DFT results

compound; method; result
Bi(0001)/SrHfO₃(001); r²SCAN+rVV10 with HSE06 band edges; ΦBn 2.45 eV
cubic SrO(100) on orthorhombic ZrGeTe₄(010); r²SCAN+rVV10; "ideal work of separation (W_sep) 0.269 J m⁻²; shortest interatomic distance across the interface 2.33 Å; interfacial dipole shift -1.24 eV"